cubic ZnW<sub>2</sub>O<sub>4</sub> [Fd-3m], -1.5% biaxial strain in the (111) plane; PET-MAD-S 1.6 (machine-learned potential) (remark: without LO-TO splitting); highest-frequency Γ mode without LO–TO splitting 716 cm⁻¹